DFT results

Ca10Al6Si13N30 [P1] / HSE06 / computed least direct gap: 3.06 eV / computed band gap with spin-orbit coupling: 3.06 eV
BaPu4S8 [C2/m] / HSE06 / computed least direct gap: 0.56 eV
beta-lithium ditellurite / r²SCAN / computed least direct gap: 3.43 eV / computed band gap with spin-orbit coupling: 3.40 eV
NpH2Br8 [C2/m] / HSE06 / computed least direct gap: 1.78 eV